DFT results

[GGA-PBEsol] In3GaAl2Sb6 (space group P-4m2), neutral Al vacancy (V(Al)), 24-atom cell: mean outward displacement of first-shell atoms from the defect site = -0.350 Å, maximum host-atom displacement Δr_max = 0.380 Å
[GGA-PBE] ZrTi7N4 (space group Amm2): a-axis length = 6.144 Å, length of lattice vector b = 7.014 Å, c-axis lattice parameter = 7.181 Å
[GGA-PBEsol] Hf2TiN3 (space group C2/m), substitutional O impurity at the N site (O(N)) (site 2 of 2), 1 in 15: DOS near E_F (about ±0.4 eV) = 0.387 states/eV per atom
[r2SCAN+rVV10] ThCr2Si2-type BaPd2As2, substitutional Sr impurity at the Ba site (Sr(Ba)), 1 in 5: DOS near E_F (about ±0.4 eV) = 0.446 states/eV per atom
[PBEsol+U] MgFe2O4 (magnesium ferrite) (space group Fd-3m) (remark: not the ground state): largest atomic spin magnetic moment = 4.314 μ_B; vs experiment: ordered moment 3.89 μB (spinel, for Fe, Fe3+ on tetrahedral A site, 14 mol% Mg on A sites, neutron diffraction)
[PET-OMAD-S+D3(BJ) (machine-learned potential)] Sb2Se3 (antimony(III) selenide) (space group Pnma), freestanding sheet, 2 layers: energy of cleavage = 0.85 J m⁻²
[r²SCAN] ZrSSe (space group P3m1): hole effective mass (harmonic mean over directions) = 0.402 m_e
[GGA-PBE] Li4WO4 (space group I4/m): atomic volume = 10.5 Å^3/atom